Simulation summary

Nb₅Te₄ in I4/m, tetragonal, La(Nb) center (12-fold site), 1 in 15 by DFT-PBEsol => ΔE_sub 1.32 eV
LaHg2 in P6/mmm, (11-20) surface, 12.5 Å film by DFT-r2SCAN => work function φ 3.87 eV
ordered Sn₀.₇₅Ge₀.₂₅O₂ in C222, orthorhombic, neutral v(Sn) center (site 1 of 2), 36-atom cell by HISS (remark: doubtful) => calculated largest energy gap near the Fermi level 1.717 eV
Pd4GeSe8 in I-4m2, neutral Ge-on-Se antisite (3-fold site), 26-atom cell by r²SCAN-L => DOS near EF (about ±0.4 eV) 0.483 states/eV per atom
TiNiSi₂ in P4/nmm, tetragonal by DFT-r2SCAN => DOS near EF (about ±0.2 eV) 0.688 states/eV per atom
SnGeSi4 in P3m1, In substituting for Ge (next to 1 Ge and 3 Si), 1 in 6 by DFT-r2SCAN => cell length a 4.007 Å, c lattice constant 19.90 Å, mean dopant–neighbour distance over the 4 closest atoms 2.559 Å, volume change per atom 1.196 %
MgSc₅N₆ in C2/m, monoclinic by r²SCAN+rVV10 => heat of formation -1.95 eV/atom
Zr₂Fe₃Si in P6₃/mmc, hexagonal, (101̄0) surface, 4.3 Å film by HISS (remark: doubtful) => work function φ 3.45 eV
ordered NaBr₀.₂₅I₀.₇₅ in Pm3̄m, cubic, neutral v(Br) center, 32-atom cell by vdW-DF => net μ_spin per cell 0.926 μB, highest spin magnetic moment among all atomic sites 0.116 μB
Cu2SiS3 in Cmc21, (110) surface, 10.9 Å film by DFT-PBEsol => electron affinity (EA) 4.34 eV
AgCu₂O₄ in C2/c, monoclinic by N12 => DOS near EF (about ±0.4 eV) 0.427 states/eV per atom
LiCrSe₂ in R3̄m, rhombohedral, (112̄0) surface, 3.7 Å film by SevenNet-l3i5 (machine-learned potential) => surface energy σ 0.48 J/m²